We ran LDA on Sc3BN4 in Cmc21, no. 36 and found that its theoretical E_gap is 0.6 eV.
We ran LDA on NiCrO4 in Cmcm (+1.6% biaxial strain in the (001) plane, other dimensions held) and found that its theoretical E_gap is 0.0 eV.
We ran HSE06@PBE on Y2Se2HI in Pmm2, no. 25 (+3% biaxial strain in the (010) plane) and found that its theoretical E_gap is 1.1 eV.
We ran HSE06@PBE on SrGa2As2 in P21/c and found that its theoretical E_gap is 1.5 eV.